DFT results

## Ag2 Fe1 Pd9 [P4/mmm]
PBEsol+DMFT results
largest lasting magnetic moment of any d shell in the paramagnetic regime: 3.141 μ_B
max. instantaneous d moment: 3.237 μ_B

## Dy1 Fe1 Si1 [P4/nmm]
PBEsol+DMFT results
largest lasting magnetic moment of any d shell in the paramagnetic regime: 0.314 μ_B
max. instantaneous d moment: 1.703 μ_B
mass enhancement factor: 1.274